Calculated properties

We ran transition-state theory on optB88-vdW//r2SCAN+rVV10 (no better than guessing on published processes) on the initial uptake of tetrakis(tert-butoxo)hafnium with no inhibitor on bare Cu(111) versus amorphous Si2N2O with 1.7 NH2, 3.4 OH and 3.4 NH per nm² (gas-phase precursor at a pressure of 10 Pa) (remark: r2SCAN+rVV10 missed its lab check on sticking probabilities; first steps on ideal surfaces, not a film's selectivity; one patch of a glass that a learned potential made; the slab has a lower form; this approach missed its lab check on selectivity) and found that its log10 uptake rate on Cu(111) minus log10 uptake rate on Si<sub>2</sub>N<sub>2</sub>O at 150 °C is -0.5.